Simulation summary

Compound	Symmetry	Case	Functional	Remark	Result
beta-Si3N4	P63/m	Se on N's site, in its lowest form at each charge	HSE06	a doubtful state; its two charges lie on unlike sites or axes; not checked against measurements	(+1/-1) charge transition level above the VBM at -1.5% hydrostatic volume change 3.855 eV; (+1/-1) charge transition level above the VBM at +1.5% hydrostatic volume change 3.822 eV; ε(+1/-1) − E_VBM at +2% biaxial (001) strain 3.628 eV; (+1/-1) charge transition level above the VBM at -1% strain under uniaxial stress along [100], most favorable defect orientation 3.879 eV; (+1/-1) charge transition level above the VBM at +1% strain under uniaxial stress along [100], most favorable defect orientation 3.838 eV
diamond-cubic germanium	No. 227	C–F complex (C_Ge–F_i), ground-state structure at each charge state q	HSE06	-	(+1/-1) charge transition level above the VBM at -1.5% hydrostatic volume change 0.240 eV; (+1/-1) charge transition level above the VBM at +1.5% hydrostatic volume change 0.309 eV; defect level (+1/-1) above Ev with -2% biaxial strain in the (001) plane, in the energetically preferred orientation 0.123 eV; defect level (+1/-1) above Ev with +2% biaxial strain in the (001) plane, in the energetically preferred orientation 0.169 eV; (+1/-1) charge transition level above the VBM at -1% strain under uniaxial stress along [110], most favorable defect orientation 0.211 eV; (+1/-1) charge transition level above the VBM at +1% strain under uniaxial stress along [110], most favorable defect orientation 0.269 eV
c-boron nitride	-	boron–nitrogen divacancy (V_B–V_N), ground-state structure at each charge state q	HSE06	not checked against measurements	(0/-1) charge transition level above the VBM at -1.5% hydrostatic volume change 2.046 eV; (0/-1) charge transition level above the VBM at +1.5% hydrostatic volume change 2.418 eV; defect level (0/-1) above Ev with +2% biaxial strain in the (001) plane, in the energetically preferred orientation 2.384 eV; (0/-1) charge transition level above the VBM at -1% strain under uniaxial stress along [110], most favorable defect orientation 2.074 eV; (0/-1) charge transition level above the VBM at +1% strain under uniaxial stress along [110], most favorable defect orientation 2.317 eV
ordered Hf0.5Zr0.5O2	No. 7	Pt-for-Hf substitution, ordered phase of the alloy, minimum-energy defect configuration at each q	HSE06	the supercell may bias an open shell's anisotropy; not checked against measurements	(0/-1) charge transition level above the VBM at -1.5% hydrostatic volume change 2.885 eV; (0/-1) charge transition level above the VBM at +1.5% hydrostatic volume change 2.902 eV; ε(0/-1) − E_VBM at -2% biaxial (001) strain 2.792 eV; ε(0/-1) − E_VBM at +2% biaxial (001) strain 3.033 eV; (0/-1) charge transition level above the VBM at -1% strain under uniaxial stress along [100] 2.839 eV; (0/-1) charge transition level above the VBM at +1% strain under uniaxial stress along [100] 2.943 eV